First-principles data

According to r²SCAN+rVV10 shifted to the HSE06 gap, NbRbOI4 (C2, #5) has a real part of the refractive index for E ∥ b at 589 nm of 2.29, a RI at 589 nm (vibration direction 3° from a) of 3.26 and a 589 nm index of refraction with vibration direction nearly normal to (001) of 3.09.

At the r²SCAN+rVV10 shifted to the HSE06 gap level, CdS (I4/m) shows an ordinary refractive index at 589 nm of 2.28 and an index of refraction along c at a wavelength of 589 nm of 2.31. Measurements on CdS (hexagonal, P63mc) find a refractive index of 2.336 (at 1000 nm, in the basal plane). Measurements on CdS (wurtzite, P63mc) find a refractive index of 2.32 (at 1400 nm, along c, 300 K).